Simulation summary

Sc3AlGe2Se2 (#139)
functional: DFT-r2SCAN
bulk modulus: 81 GPa

Bi2Sb2S3Te3, neutral Te vacancy (6-fold site) in a sheet, 20-atom cell, from the pure elements
functional: r²SCAN+rVV10
formation energy: 1.40 eV

Ga2Al2BAs5 (#160), substitutional Si impurity at the Al site (site 2 of 2), substituted fraction x = 1/8
functional: PET-OMAD-S (machine-learned potential)
substitution energy: 0.92 eV

Sc2Ni3Si (P63/mmc), neutral Ni vacancy, 36-atom cell, from the pure elements
functional: DFT-r2SCAN
formation energy: 2.49 eV